First-principles data

Calculations on tetragonal Sr2Pd3ZnAs4 (P-4m2, #115) with r2SCAN yield a cell volume per atom of 20.1 Å³/atom. With r2SCAN+rVV10, we obtain for CsSc2Br6 (C2/m) a formation energy per atom of -1.92 eV/atom. Experiment gives SiC (α, hexagonal, P63mc) a hole mass of 1 m_e. With r2SCAN, we obtain for 57R-carborundum a me* (DOS) of 1.0 m₀, an effective conduction band density of states (300 K) of 2.5e+19 cm⁻³, an energy offset of the second conduction band from the first of 0.17 eV, a valence-band hole effective mass of 1.5 m₀, a hole DOS effective mass of 2.3 m₀ and an effective DOS Nv (T = 300 K) of 8.7e+19 cm⁻³. With HSE06, we obtain for LiCaMnF6 (C2/c) a size of the largest magnetic moment inside any manganese atomic sphere of 3.27 Bohr magnetons.